BaCu2P2 (#129), (100) surface plane, 4.2 Å thick layer by r²SCAN -> E_surf 0.66 J m-2
SrMnZrN3 (#11), (110) surface plane, 9.0 Å thick layer by MACE-MPA-0 (machine-learned potential) -> E_surf 1.01 J m-2
Ta5W4 (#139), (110) surface plane, 20.5 Å thick layer by HSE (remark: doubtful: it includes the strain energy of another functional's geometry) -> E_surf 3.00 J m-2
KAuTe2 (P4/mbm), (100) surface, 4.0 Å film by PET-OMAD-S (machine-learned potential) -> E_surf 0.15 J m-2
SrPdGa2 (#166), (11-20) surface plane, 4.3 Å thick layer by r²SCAN -> E_surf 0.90 J m-2
BaAsF (#63), (001) surface plane, 6.5 Å thick layer by GGA-PBEsol -> E_surf 0.56 J m-2
PrCd2 (#191), (10-10) surface plane, 8.8 Å thick layer by r²SCAN -> E_surf 1.20 J m-2
NpAs (Fm-3m), (001) surface, 5.7 Å film by PBEsol+SOC -> E_surf 1.06 J m-2
cadmium selenide (#136), (100) surface plane, 11.1 Å thick layer by r²SCAN -> E_surf 0.24 J m-2
Y3Zn2Ga (#164), (10-10) surface plane, 8.6 Å thick layer by GGA-PBEsol -> E_surf 1.29 J m-2
CaMgLa2 (#99), (110) surface plane, 7.8 Å thick layer by r2SCAN+SOC (remark: doubtful: it includes the strain energy of another functional's geometry) -> E_surf 0.67 J m-2
sodium peroxide (#194), (11-20) surface plane, 9.2 Å thick layer by r2SCAN+D4 -> E_surf 0.88 J m-2
Na2Cu2CrTe4 (#12), (010) surface plane, 4.0 Å thick layer by MACE-MPA-0 (machine-learned potential) -> E_surf 0.23 J m-2
Sc3GeN (P4/mbm), (100) surface, 12.2 Å film by PET-MAD-S 1.6 (machine-learned potential) -> E_surf 1.46 J m-2
Rh2O3(II)-type gallium oxide, (010) surface plane, 5.0 Å thick layer by r²SCAN -> E_surf 1.62 J m-2
potassium tribromide (#166), (11-20) surface plane, 10.6 Å thick layer by HSE -> E_surf 0.07 J m-2